Computed values

crystal; symmetry; system; method; lowering of the HSE06 energy gap E_g by one-shot GW [eV]
strontium cobalt hydride (Sr₂CoH₅); #107; start: HSE06; derived from G0W0@HSE06; -0.61